We ran GGA-PBEsol on Au12In3Sb in #42 (remark: doubtful: the cell and its end members may not have kept one structure) and found that its alloy formation enthalpy from the Pmmn parent compounds Au3In and Au3Sb is -4.367 meV atom⁻¹. We ran GGA-PBEsol on Au12InSb3 in #42 (remark: doubtful: the cell and its end members may not have kept one structure) and found that its alloy formation enthalpy from the Pmmn parent compounds Au3In and Au3Sb is -4.801 meV atom⁻¹.